{"formula": "Ti₈Co₃Cu", "sg": "C222", "xc": "PET-OMat-S (machine-learned potential)", "remark": "without LO-TO splitting", "highest zone-center phonon [cm⁻¹]": 292}